Calculated properties

According to PET-OMAD-S (machine-learned potential), AgRh3Pt5 in Fmm2 has an average volume per atom of 14.6 A^3/atom.
At the r2SCAN level, Co4 Ge3 Mn4 Si1 in Pm, no. 6 shows an average volume per atom of 12.7 A^3/atom.